DFT results

MgSb2 [No. 71] by r2SCAN+rVV10 => formation energy -0.1 eV atom⁻¹
Sc6Hf2N7 [No. 156] by r2SCAN => formation energy -2.0 eV atom⁻¹
Tc3Si [No. 12] by PBEsol => formation energy -0.4 eV atom⁻¹
Ba6CaNi2W3O18 [No. 164] by r2SCAN => formation energy -2.8 eV atom⁻¹
Hf5CN4 [No. 87] by r2SCAN => formation energy -1.8 eV atom⁻¹
VCu5Sn2 [No. 6] by HSE06 => formation energy 0.0 eV atom⁻¹
LiGaTe2 (lithium gallium telluride) [No. 155] by r2SCAN+rVV10 => formation energy -0.5 eV atom⁻¹
BaHfN2 [No. 33] by r2SCAN => formation energy -1.5 eV atom⁻¹
NiV2O6 (nickel metavanadate) [No. 10] by r2SCAN+U => formation energy -2.1 eV atom⁻¹
Sc4Ir6Al17 [No. 1], spin-unpolarized by r2SCAN => formation energy -0.8 eV atom⁻¹
ZnTa2S6 [No. 162] by r2SCAN+D4 => formation energy -1.0 eV atom⁻¹
Sc2SbSe [R-3m] by PBEsol => formation energy -1.3 eV atom⁻¹
Rb8OsMo7Sb8O48 [Cm] by HSEsol => formation energy -1.8 eV atom⁻¹
NbCoGe [No. 62], spin-unpolarized by r2SCAN => formation energy -0.4 eV atom⁻¹
La3NBr3 [I4132] by r2SCAN+rVV10 => formation energy -1.9 eV atom⁻¹
TcB3O8 [No. 19] by r2SCAN+rVV10 => formation energy -2.1 eV atom⁻¹